Simulation summary

compound & space group & system & functional & result \\
\hline
NdS$_2$ & P2$_1$/c & - & r2SCAN & clamped-ion dielectric permittivity ε(∞) 8.14; vibrational part of the static dielectric constant 10.7; RI 2.85; birefringence 0.364; sub-bandgap reflectance 0.231; electronic polarizability α$_e$ 11.2 Å³ per formula unit \\
InAlP$_2$ & P$\bar{4}$m2 & mobile electrons & HSE06+SOC & maximum power factor per unit relaxation time (PF/τ) at 300 K 12 ×10¹⁰ W/(m K² s); maximum power factor per unit relaxation time (PF/τ) at 600 K 40 ×10¹⁰ W/(m K² s); maximum power factor per unit relaxation time (PF/τ) at 900 K 85 ×10¹⁰ W/(m K² s) \\